## Hf2TiGa [P4/mmm]
r2SCAN meta-GGA results
unscreened plasma energy of free electrons: 3.09 eV
least unscreened plasma energy over polarisations: 2.96 eV
lowest plasmon: 16.82 eV
plasmonic quality −ε1/ε2 at 633 nm: 0.26
sunlight absorbed by an opaque piece: 38 %
daylight through a 10 nm film: 20 %

## Y2NbIr4Si3 [P-4m2]
r2SCAN meta-GGA results
unscreened plasma energy of free electrons: 2.47 eV
least unscreened plasma energy over polarisations: 1.72 eV
lowest plasmon: 18.88 eV
sunlight absorbed by an opaque piece: 52 %
daylight through a 10 nm film: 29 %
width of hyperbolic range: 0.00 eV

## FeRh2Pt [P4/mmm]
r2SCAN meta-GGA results
unscreened plasma energy of free electrons: 5.98 eV
plasmonic quality −ε1/ε2 at 633 nm: 0.35
sunlight absorbed by an opaque piece: 27 %
daylight through a 10 nm film: 10 %
width of hyperbolic range: 0.00 eV
mean interband ε2 from 800 to 2500 nm: 63

## YPt6Ga [P4/mmm]
r2SCAN meta-GGA results
unscreened plasma energy of free electrons: 4.32 eV
least unscreened plasma energy over polarisations: 4.22 eV
sunlight absorbed by an opaque piece: 42 %
daylight through a 10 nm film: 16 %
width of hyperbolic range: 0.00 eV
mean interband ε2 from 800 to 2500 nm: 30

## W (wolfram) [Im-3m]
r2SCAN meta-GGA results
unscreened plasma energy of free electrons: 7.52 eV
lowest plasmon: 16.21 eV
sunlight absorbed by an opaque piece: 39 %
daylight through a 10 nm film: 17 %
mean interband ε2 from 800 to 2500 nm: 20
experiment: plasma energy = 6.4 eV

## IrZn4 [C2/c]
r2SCAN meta-GGA results
unscreened plasma energy of free electrons: 3.87 eV
least unscreened plasma energy over polarisations: 3.43 eV
lowest plasmon: 15.83 eV
sunlight absorbed by an opaque piece: 44 %
daylight through a 10 nm film: 24 %
width of hyperbolic range: 0.00 eV

## Sr2GeSi2 [C2/m]
r2SCAN meta-GGA results
unscreened plasma energy of free electrons: 3.01 eV
least unscreened plasma energy over polarisations: 1.65 eV
lowest plasmon: 12.67 eV
sunlight absorbed by an opaque piece: 54 %
daylight through a 10 nm film: 35 %
width of hyperbolic range: 0.00 eV

## Pd3Cu [Imm2]
r2SCAN meta-GGA results
unscreened plasma energy of free electrons: 5.35 eV
least unscreened plasma energy over polarisations: 5.03 eV
lowest plasmon: 7.65 eV
plasmonic quality −ε1/ε2 at 633 nm: 0.43
sunlight absorbed by an opaque piece: 31 %
daylight through a 10 nm film: 22 %

## Ca4RhPt [C2/c]
r2SCAN meta-GGA results
unscreened plasma energy of free electrons: 2.74 eV
least unscreened plasma energy over polarisations: 2.24 eV
lowest plasmon: 9.78 eV
plasmonic quality −ε1/ε2 at 633 nm: 0.36
sunlight absorbed by an opaque piece: 45 %
daylight through a 10 nm film: 40 %

## Y2NiIr2 [C2/c]
r2SCAN meta-GGA results
unscreened plasma energy of free electrons: 2.70 eV
least unscreened plasma energy over polarisations: 2.50 eV
lowest plasmon: 13.09 eV
plasmonic quality −ε1/ε2 at 633 nm: 0.07
sunlight absorbed by an opaque piece: 42 %
daylight through a 10 nm film: 24 %

## Pd4Pt5Al4 [I4/m]
r2SCAN meta-GGA results
unscreened plasma energy of free electrons: 4.01 eV
least unscreened plasma energy over polarisations: 3.58 eV
lowest plasmon: 18.95 eV
plasmonic quality −ε1/ε2 at 633 nm: 0.33
sunlight absorbed by an opaque piece: 37 %
daylight through a 10 nm film: 24 %

## FeNi2Rh [I-4m2]
r2SCAN meta-GGA results
unscreened plasma energy of free electrons: 5.35 eV
plasmonic quality −ε1/ε2 at 633 nm: 0.17
sunlight absorbed by an opaque piece: 34 %
daylight through a 10 nm film: 13 %
width of hyperbolic range: 0.00 eV
mean interband ε2 from 800 to 2500 nm: 38

## La3Pt7Ga4 [C2/m]
r2SCAN meta-GGA results
unscreened plasma energy of free electrons: 3.50 eV
least unscreened plasma energy over polarisations: 2.65 eV
lowest plasmon: 13.26 eV
sunlight absorbed by an opaque piece: 43 %
daylight through a 10 nm film: 25 %
width of hyperbolic range: 0.00 eV

## BaAuGe [P-6m2]
r2SCAN meta-GGA results
unscreened plasma energy of free electrons: 4.11 eV
least unscreened plasma energy over polarisations: 1.70 eV
lowest plasmon: 2.91 eV
width of clear window above plasmon: 0.00 eV
plasmonic quality −ε1/ε2 at 633 nm: 0.27
sunlight absorbed by an opaque piece: 49 %

## ScPd4CuGa2 [P4/mmm]
r2SCAN meta-GGA results
unscreened plasma energy of free electrons: 5.37 eV
least unscreened plasma energy over polarisations: 4.23 eV
lowest plasmon: 12.85 eV
sunlight absorbed by an opaque piece: 41 %
daylight through a 10 nm film: 28 %
width of hyperbolic range: 0.00 eV

## MgZrPd2Cu2Al2 [P-4m2]
r2SCAN meta-GGA results
unscreened plasma energy of free electrons: 4.55 eV
lowest plasmon: 14.78 eV
plasmonic quality −ε1/ε2 at 633 nm: 0.23
sunlight absorbed by an opaque piece: 42 %
daylight through a 10 nm film: 35 %
width of hyperbolic range: 0.00 eV

## Sc2ZrZn8 [Immm]
r2SCAN meta-GGA results
unscreened plasma energy of free electrons: 3.59 eV
least unscreened plasma energy over polarisations: 2.92 eV
lowest plasmon: 13.75 eV
sunlight absorbed by an opaque piece: 42 %
daylight through a 10 nm film: 23 %
width of hyperbolic range: 0.00 eV

## BaLaAuSi3 [Fmmm]
r2SCAN meta-GGA results
unscreened plasma energy of free electrons: 2.50 eV
least unscreened plasma energy over polarisations: 1.96 eV
lowest plasmon: 12.37 eV
sunlight absorbed by an opaque piece: 54 %
daylight through a 10 nm film: 26 %
width of hyperbolic range: 0.00 eV

## Y3ScRh8 [R3m]
r2SCAN meta-GGA results
unscreened plasma energy of free electrons: 3.58 eV
least unscreened plasma energy over polarisations: 3.51 eV
lowest plasmon: 9.78 eV
plasmonic quality −ε1/ε2 at 633 nm: 0.48
sunlight absorbed by an opaque piece: 32 %
daylight through a 10 nm film: 17 %

## K3AuI [P21/m]
r²SCAN+rVV10 results
unscreened plasma energy of free electrons: 1.79 eV
least unscreened plasma energy over polarisations: 0.81 eV
lowest plasmon: 1.42 eV
width of clear window above plasmon: 0.00 eV
sunlight absorbed by an opaque piece: 71 %
daylight through a 10 nm film: 68 %

## Ti5H6 [Immm]
r2SCAN meta-GGA results
unscreened plasma energy of free electrons: 2.78 eV
least unscreened plasma energy over polarisations: 1.85 eV
lowest plasmon: 12.93 eV
sunlight absorbed by an opaque piece: 44 %
daylight through a 10 nm film: 26 %
width of hyperbolic range: 0.00 eV

## Pd7AgTe2 [I4/mmm]
r2SCAN meta-GGA results
unscreened plasma energy of free electrons: 4.23 eV
least unscreened plasma energy over polarisations: 3.75 eV
plasmonic quality −ε1/ε2 at 633 nm: 0.20
sunlight absorbed by an opaque piece: 37 %
daylight through a 10 nm film: 23 %
width of hyperbolic range: 0.00 eV

## FeCo2CuN [P4/mmm]
r2SCAN meta-GGA results
unscreened plasma energy of free electrons: 3.73 eV
least unscreened plasma energy over polarisations: 3.34 eV
lowest plasmon: 12.66 eV
sunlight absorbed by an opaque piece: 48 %
daylight through a 10 nm film: 24 %
width of hyperbolic range: 0.00 eV

## Ba2PdBi5 [I4mm]
r²SCAN+rVV10 results
unscreened plasma energy of free electrons: 3.79 eV
least unscreened plasma energy over polarisations: 3.05 eV
lowest plasmon: 10.08 eV
plasmonic quality −ε1/ε2 at 633 nm: 0.48
sunlight absorbed by an opaque piece: 39 %
daylight through a 10 nm film: 34 %